1. Sr3Nb2TiO9 (P-3m1, #164): HSE06 formation energy -3.02 eV/atom
2. Ba3OS2 (P-3m1, #164), P-3m1 chemical order, 17% hetero-pairs: PBEsol formation energy -2.24 eV/atom
3. V5RuGe2 (P-4m2, #115): r2SCAN formation energy -0.48 eV/atom
4. MoWIr4Si2 (P4/mmm, #123): r2SCAN formation energy -0.43 eV/atom
5. Ga5Al3As8 (R3m, #160), R3m chemical order, 25% hetero-pairs: HSE06 formation energy -0.54 eV/atom
6. K3Rb3H4Cl2 (C2, #5): r2SCAN+D4+SOC formation energy -0.93 eV/atom
7. PbZnSe2 (P4/mmm, #123): PBEsol formation energy -0.31 eV/atom
8. RbNa2Tl3I6 (C2/m, #12): MS2 (remark: doubtful: it includes the strain energy of another functional's geometry) formation energy -1.07 eV/atom
9. SnGe2SeTe2 (P-3m1, #164): r2SCAN formation energy -0.11 eV/atom
10. Y3As2Bi (P-3m1, #164), P-3m1 chemical order, 17% hetero-pairs: r2SCAN formation energy -1.59 eV/atom
11. LuAu4 (C2/m, #12): MACE-MPA-0 (machine-learned potential) formation energy -0.58 eV/atom
12. Cs2NpBr6 (Fm-3m, #225): MACE-MPA-0+D3(BJ) (machine-learned potential) formation energy -1.82 eV/atom [lab value: formation enthalpy = -1682.3 kJ/mol (298.15 K)]
13. Pd2CuSn (P4/mmm, #123): PBEsol formation energy -0.36 eV/atom
14. FeTe (iron telluride) (Cmcm, #63): PBEsol formation energy 0.03 eV/atom
15. Sr6IrO (P-31m): SevenNet-l3i5 (machine-learned potential) formation energy -0.67 eV/atom
16. Ag2ZnSiS2Se2 (C2, #5): PET-MAD-S 1.6 (machine-learned potential) formation energy -0.53 eV/atom